Simulation summary

The (010) surface plane of perovskite YGaO₃ (against: GaAs) was studied in band alignment (HSE06, as a correction to r2SCAN), where its limiting energy barrier from GaAs at the lowest-energy facet with the HSE06 hybrid functional equals 1.97 eV. Within band alignment (HSE06, as a correction to r2SCAN), the (001) surface of LaMg2TaO6 (P42/n) (against: GaAs) (remark: about 1.2 eV more on a face of like energy) is found to have a limiting energy barrier from GaAs at the lowest-energy facet with the HSE06 hybrid functional of 0.80 eV.